{"compound": "Ce3NS3", "space_group": "Pnma, #62", "method": "r2SCAN meta-GGA", "⟨V_Bader⟩(Ce) [Å^3]": 20.3, "⟨V_Bader⟩(N) [Å^3]": 15.5, "⟨V_Bader⟩(S) [Å^3]": 28.8}
{"compound": "Rb2Ag2HgCl6", "space_group": "R-3m, #166", "method": "HSE06 hybrid DFT", "computed E_gap [eV]": 2.26}
{"compound": "CsHgHfTe3", "space_group": "P-1, #2", "method": "r2SCAN+rVV10", "computed E_gap [eV]": 0.55}
{"compound": "RhIrSi", "space_group": "F-43m", "method": "r2SCAN meta-GGA", "shortest Ir–Si bond length [Å]": 2.42, "shortest Rh–Si bond length [Å]": 2.42}
{"compound": "Ba2Ga3Al5", "space_group": "Ibam, #72", "method": "r2SCAN meta-GGA", "interband ε_2 at 3 eV": 18, "interband ε_2 at 5 eV": 4.6}
{"compound": "NbNi9Sb2", "space_group": "P4/mmm, #123", "method": "r2SCAN meta-GGA", "magnetic moment per atom [μB per atom]": 0.00}
{"compound": "Ag2GeO2F2", "space_group": "C2/m, #12", "method": "HSE06 hybrid DFT", "computed E_gap [eV]": 2.14}
{"compound": "Mg2Ga2Te2S3", "space_group": "P-3m1, #164", "method": "r2SCAN+rVV10", "⟨V_Bader⟩(Mg) [Å^3]": 6.0, "⟨V_Bader⟩(Ga) [Å^3]": 15.5, "⟨V_Bader⟩(Te) [Å^3]": 38.9, "⟨V_Bader⟩(S) [Å^3]": 31.4}